Computed values

| formula | space group | case | theory | remark | result |
|---|---|---|---|---|---|
| HfSiO4 | I41/amd | P on Si's site, charge -2, spin 1/2, about C1 symmetry | PBEsol on HSE06 geometries | this charge is never the stable one | net unpaired spin on all hafnium atoms combined 0.09 electrons; net unpaired spin on all oxygen atoms combined 0.40 electrons; net unpaired spin on all phosphorus atoms combined 0.46 electrons; net unpaired spin on all silicon atoms combined 0.05 electrons |
| a-HfO2 with a surface OH coverage of 6.7 per nm² | - | 1,3-dimethylimidazol-2-ylidene adsorbed, slab cell with a surface area of 1.19 nm² | transition-state theory on HSE06-D3(BJ)//r2SCAN+rVV10 | not checked against measurements; one patch of a glass that a learned potential made | activation energy for molecular desorption from the Arrhenius equation at 250 °C 1.68 eV; log10 of the rate coefficient for molecular desorption in s⁻¹ at 150 °C -2.2; log10 of the rate coefficient for molecular desorption in s⁻¹ at 250 °C 1.6; log10 of the rate coefficient for molecular desorption in s⁻¹ at 350 °C 4.2; log10 of the rate coefficient for molecular desorption in s⁻¹ at 450 °C 6.0 |